Compound	Space group	Case	Functional	Remark	Result
Sn₂Si₃Ge₅	Cm	neutral Ge vacancy (V_Ge) (site 2 of 3), 30-atom cell, chemical potentials of the pure elements	r2SCAN meta-GGA	-	formation enthalpy 2.43 eV
alpha-Si₃N₄	-	S on the N site (S_N) (site 4 of 4), 1/16 substitution	PBE+D3	doubtful: it includes the strain energy of another functional's geometry	ΔE_sub 4.57 eV
Sb₂Se₃	Pnma	freestanding sheet, layer number N = 1	PET-OMat-S+D3(BJ) (machine-learned potential)	-	cleavage energy Ecl 0.53 J/m²
L10 MnGa	P4/mmm	(110) surface, 7.6 Å film	DFT (PBE)	-	DOS within ~0.2 eV of EF 0.756 states/eV per atom; spin polarisation in the vicinity of the Fermi level 7.51 %; largest single-site spin moment (m_max) 2.932 μ_B